DFT results

Hf2Ti3Mo3N8 in Pm, +0.5% uniaxial strain along [001]; GGA-PBE; lattice constant a 6.082 Å; lattice constant b 3.045 Å; lattice constant c 9.093 Å; density 8.879 g/cm³; mean distance to the nearest neighbour 2.116 Å; shortest distance from N to its first shell of neighbours 2.078 Å
Cd₆Se₅Te in P3m1, no. 156; GGA-PBE; elastic constant C44 12.11 GPa; Poisson's ratio (Hill average) 0.353; longitudinal speed of sound in a polycrystal 3.365 km/s; transverse speed of sound in a polycrystal 1.604 km/s; elastic Debye temperature 171.4 K
Al₅In₃N₈ in P3m1, no. 156, under uniaxial strain of +4.5% in the [0001] direction; GGA-PBEsol; lattice constant a 3.228 Å; lattice constant c 22.29 Å; density 4.882 g/cm³; mean distance to the nearest neighbour 1.971 Å; shortest distance from In to its first shell of neighbours 2.099 Å; longest distance from In to its first shell of neighbours 2.244 Å
GaAl2P2Sb in Imm2; GW (G0W0@PBE); calculated smallest direct gap 1.481 eV
AsBa₂Cl₂Cs in P-6m2, no. 187; GGA-PBE; elastic constant C33 40.12 GPa; elastic constant C44 7.49 GPa
AlB₂GaN₄ in Amm2, no. 38, under uniaxial strain of +1% in the [100] direction; LDA; calculated band gap 3.16 eV
NiTe₂ (nickel ditelluride) in P-3m1, no. 164, with the lattice vectors of PdTe₂; rev-vdW-DF2; density of states within about 0.2 eV of the Fermi level 0.568 states/eV per atom; mean Fermi velocity 4.980 10⁵ m/s; Drude plasma energy (along c) 4.285 eV; resistivity times mean free path, ρλ (mean over directions) 14.53 10⁻¹⁶ Ω m²; resistivity times mean free path, ρλ (in the basal plane) 13.73 10⁻¹⁶ Ω m²; resistivity times mean free path, ρλ (along c) 16.43 10⁻¹⁶ Ω m²
GeO₆SiSn in P2, no. 3; MACE-MPA-0 (machine-learned potential) (remark: without LO-TO splitting); top optical phonon 1029 cm⁻¹
HfVS4, sheet, on the lattice of HfVSe4; GGA-PBE; net moment 0.00 μB per atom
Al₂O₆PbZr in R32, no. 155; MACE-MPA-0 (machine-learned potential) (remark: without LO-TO splitting); top optical phonon 739 cm⁻¹
FeGa4 in Im-3m; MACE-MPA-0 (machine-learned potential); energy of formation -0.22 eV per atom
GeSi₃ in Imm2, no. 44; HSE06@PBE; calculated band gap 0.90 eV